DFT results

| crystal | space group | case | functional | remark | result |
|---|---|---|---|---|---|
| Ga5AlN5Sb | Cm | - | SevenNet-l3i5 (machine-learned potential) | - | polycrystalline shear modulus in the Voigt-Reuss-Hill approximation 25.76 GPa; E$_{VRH}$ 66.52 GPa; ν (Hill average) 0.291; polycrystalline P-wave velocity 4.059 km/s; polycrystalline shear wave velocity 2.203 km/s; θ$_{D}$ from the mean sound velocity 298.1 K |
| CuLiS | P$\bar{4}$2m | - | DFT-PBEsol | doubtful | total (electronic + ionic) dielectric constant 14.4 |
| PbSnSi$_{2}$Ge$_{4}$ | I$\bar{4}$ | +2% (001) biaxial strain, out-of-plane dimension fixed | DFT-PBEsol | - | elastic strain energy 8.212 meV/atom; average of the two in-plane principal stresses (tension taken as positive) 2.527 GPa |
| SnMo$_{2}$HfO$_{8}$ | P$\bar{4}$m2 | - | DFT-PBE | doubtful | highest spin magnetic moment among all atomic sites 1.700 Bohr magnetons |
| FeNa$_{2}$O$_{3}$ | Cmc2$_{1}$ | ε$_{biax}$ = -0.5% in the (001) plane | LDA+U | doubtful | CBM effective mass 7.62 m_e |
| VCu$_{3}$Se$_{2}$S$_{2}$ | Cmm2 | +2.4% (010) biaxial strain, out-of-plane dimension fixed | PET-OMAD-S+D3(BJ) (machine-learned potential) | - | elastic strain energy 7.473 meV/atom; average of the two in-plane principal stresses (tension taken as positive) 2.537 GPa |
| Cd3HgS4 | P-43m | - | Stillinger-Weber (force field) | - | V/N 24.9 Å3/atom |
| Ni$_{2}$PtFe$_{2}$ | Cm | - | DFT-PBEsol | - | formation energy from the elements -0.06 eV per atom |
| Pd$_{6}$FeMn | Fm$\bar{3}$m | - | DFT-PBE | - | magnetic moment per atom 1.14 μ_B/atom |
| MnTe | Cmcm | +4.5% biaxial strain in the (001) plane | rVV10 | - | magnetic moment per atom 0.00 μ_B/atom |
| InBP$_{2}$ | P3m1 | - | PBE+D3(BJ) | - | V/N 15.8 Å3/atom |
| SmBCO (Cu$_{3}$SmBa$_{2}$O$_{7}$) | - | ε$_{biax}$ = -2% in the (001) plane | DFT-PBEsol | - | magnetic moment per atom 0.35 μ_B/atom |